DFT results

At the HSE06 ΔSCF on r2SCAN geometries level, Zn<sub>i</sub> in InGaZnO<sub>4</sub> [P2/m, monoclinic] (Ga and Zn ordered in rows, charge +2, on the In site with 6 O at 2.17 to 2.23 Å, atom: Zn with 4 O at 1.93 to 1.94 Å, 1 In at 2.47 Å, 2 Zn at 2.67 Å and 1 Ga at 2.71 Å, part of the defect) (remark: such values missed their lab check, which had only other elements; metastable, as the same atoms form a lower defect) shows a Zn 2p core-electron binding energy shift (ΔCEBE) relative to the pristine lattice of 1.44 eV.